Calculated properties

* Ga3AlP4 (P-43m), interstitial Ni, an ordered alloy: HSE06 distance from the Ni atom to its nearest neighbour, P (charge +1) 2.39 Å, distance from the Ni atom to its nearest neighbour, P (charge 0) 2.25 Å